Calculated properties

According to rev-vdW-DF2, Ta(HCl)N adsorbed on N-terminated ε-TaN(10-11) (remark: some starts fell apart, so it may be short-lived) has a shortest Ta–N bond length between adsorbate and surface of 2.16 Å, a shortest bond from adsorbate Ta to surface Ta of 2.67 Å, a shortest N–Ta bond length between adsorbate and surface of 2.07 Å, an internal Ta-Cl bond length of the adsorbate of 2.70 Å, an internal Cl-H bond length of the adsorbate of 1.30 Å and an internal Ta-N bond length of the adsorbate of 1.89 Å.